DFT (r2SCAN) gives an additional Cl atom in a-W2C (in one cell, at the highest saddle of the easiest endless path, with nearby atoms W 2.26, W 2.32, W 2.36, W 2.43, C 2.58 Å away, without zero-point energy) (remark: not checked against measurements; the glass itself settled at a saddle, which makes this unsure; a most stable site has a host atom moved to another place, and a lower one may have been missed; for H in metallic glasses such barriers are mostly above the measured ones; a learned potential made the glass) an activation energy of diffusion of 4.53 eV. RPBE on rescaled r2SCAN geometries gives an additional N atom in a-TiN (one simulation cell, top saddle of the lowest-energy percolating diffusion path, with N at 1.72 Å and Ti at 1.92, 2.04, 2.14 Å, ZPE neglected) (remark: not checked against measurements; a most stable site has a host atom moved to another place, and a lower one may have been missed; exchange with the host's own atoms wasn't searched, and may be easier; for H in metallic glasses such barriers are mostly above the measured ones; a learned potential made the glass) an activation energy of diffusion of 3.09 eV. DFT (r2SCAN) predicts that an additional O atom in a-Zr41Si11N48 (one simulation box, energy maximum along the lowest-barrier percolating route, surrounded by Zr at 2.01, 2.04 and 2.14 Å, before zero-point correction) (remark: not checked against measurements; the glass itself settled at a site, which makes this unsure; a most stable site has a host atom moved to another place, and a lower one may have been missed; for H in metallic glasses such barriers are mostly above the measured ones; a learned potential made the glass) has an activation energy of diffusion of 2.92 eV. DFT (r2SCAN) gives an extra C atom in amorphous Mo2C (mean over cells, without zero-point energy) (remark: not checked against measurements; a most stable site has a host atom moved to another place, and a lower one may have been missed; exchange with the host's own atoms wasn't searched, and may be easier; for H in metallic glasses such barriers are mostly above the measured ones; a learned potential made the glass) an activation energy of diffusion of 2.70 eV. DFT (r2SCAN) gives an additional Cl atom in a-W64B20N16 (in one cell, at the highest saddle of the easiest endless path, with nearby atoms W 2.22, W 2.27, W 2.28, W 2.42, W 2.62 Å away, without zero-point energy) (remark: not checked against measurements; a most stable site has a host atom moved to another place, and a lower one may have been missed; for H in metallic glasses such barriers are mostly above the measured ones; a learned potential made the glass) an activation energy of diffusion of 4.13 eV. PBEsol on rescaled r2SCAN geometries predicts that an additional Cl atom in a-W4N (in one cell, at the highest saddle of the easiest endless path, with nearby atoms W 2.33, W 2.39, W 2.47, W 2.52, N 2.60, W 2.71, W 2.97 Å away, without zero-point energy) (remark: not checked against measurements; a most stable site has a host atom moved to another place, and a lower one may have been missed; an unconverged hop may be higher; for H in metallic glasses such barriers are mostly above the measured ones; a learned potential made the glass) has an activation energy of diffusion of 3.15 eV. PBEsol on rescaled r2SCAN geometries predicts that an additional Br atom in a-WSi2 (avg. over cells, w/o ZPE) (remark: not checked against measurements; a site's energy may be too low, if the glass itself settled; a most stable site has a host atom moved to another place, and a lower one may have been missed; leaves out a cell with no converged saddle; for H in metallic glasses such barriers are mostly above the measured ones; a learned potential made the glass) has an activation energy of diffusion of 3.91 eV. RPBE on rescaled r2SCAN geometries predicts that an additional B atom in a-Ti35Al15N50 (in one cell, at the highest saddle of the easiest endless path, with nearby atoms N 1.37, Ti 2.00, Ti 2.06, Ti 2.18, Ti 2.40 Å away, without zero-point energy) (remark: not checked against measurements; a most stable site has a host atom moved to another place, and a lower one may have been missed; for H in metallic glasses such barriers are mostly above the measured ones; a learned potential made the glass) has an activation energy of diffusion of 2.51 eV. PBEsol on rescaled r2SCAN geometries predicts that an extra C atom in amorphous Ru72B28 (mean over cells, without zero-point energy) (remark: not checked against measurements; a site's energy may be too low, if the glass itself settled; a most stable site has a host atom moved to another place, and a lower one may have been missed; for H in metallic glasses such barriers are mostly above the measured ones; a learned potential made the glass) has an activation energy of diffusion of 1.75 eV. PBEsol on rescaled r2SCAN geometries predicts that an additional N atom in a-Mo2C (one simulation box, energy maximum along the lowest-barrier percolating route, surrounded by Mo at 1.87, 1.98 and 2.05 Å, before zero-point correction) (remark: not checked against measurements; a saddle's energy may be too low, if the glass itself settled; a most stable site has a host atom moved to another place, and a lower one may have been missed; for H in metallic glasses such barriers are mostly above the measured ones; a learned potential made the glass) has an activation energy of diffusion of 2.65 eV. RPBE on rescaled r2SCAN geometries gives an extra O atom in amorphous W39Si23N38 (mean over cells, without zero-point energy) (remark: not checked against measurements; a most stable site has a host atom moved to another place, and a lower one may have been missed; a site's energy may be too low, if the glass itself settled; a cell of the glass isn't fully settled; the settled glass's own saddles weren't calculated, which makes the barrier unsure; a lower path may have been missed; for H in metallic glasses such barriers are mostly above the measured ones; a learned potential made the glass) an activation energy of diffusion of 3.25 eV. PBEsol on rescaled r2SCAN geometries gives an additional S atom in a-MoN (avg. over cells, w/o ZPE) (remark: not checked against measurements; a most stable site has a host atom moved to another place, and a lower one may have been missed; an unconverged hop may be higher; leaves out a cell with no converged saddle; for H in metallic glasses such barriers are mostly above the measured ones; a learned potential made the glass) an activation energy of diffusion of 3.53 eV. RPBE on rescaled r2SCAN geometries predicts that an additional Cl atom in a-Al60Ti40 (in one cell, at the highest saddle of the easiest endless path, with nearby atoms Ti 2.29, Ti 2.30, Ti 2.32, Al 2.39, Al 2.40 Å away, without zero-point energy) (remark: not checked against measurements; the glass itself settled at a site, which makes this unsure; a most stable site has a host atom moved to another place, and a lower one may have been missed; the chain of hops may not join up in DFT; for H in metallic glasses such barriers are mostly above the measured ones; a learned potential made the glass) has an activation energy of diffusion of 2.08 eV. PBEsol on rescaled r2SCAN geometries gives an additional He atom in a-Ti35Si22N43 (one supercell, rate-limiting saddle of the lowest-barrier percolating path, Ti at 1.93 and 2.21 Å and N at 2.25 Å nearby, without ZPE) (remark: not checked against measurements; a lowest site has an imaginary mode, so a lower one may exist; for H in metallic glasses such barriers are mostly above the measured ones; a learned potential made the glass) an activation energy of diffusion of 2.39 eV. RPBE on rescaled r2SCAN geometries gives an additional C atom in a-W36Si14N50 (avg. over cells, w/o ZPE) (remark: not checked against measurements; a cell of the glass isn't fully settled; the settled glass's own saddles weren't calculated, which makes the barrier unsure; a most stable site has a host atom moved to another place, and a lower one may have been missed; the glass itself settled at a site, which makes this unsure; the glass itself settled at a saddle, which makes this unsure; leaves out a cell with no converged saddle; for H in metallic glasses such barriers are mostly above the measured ones; a learned potential made the glass) an activation energy of diffusion of 3.20 eV.